DFT results

crystal	space group	functional	remark	enthalpy of mixing ΔH_mix from the R3̄m end members Y₂Pt₆Si and Y₂Pd₆Si [meV atom⁻¹]
Y2Pd3Pt3Si	P1	SOGGA11	doubtful: it includes the strain energy of another functional's geometry	-17.16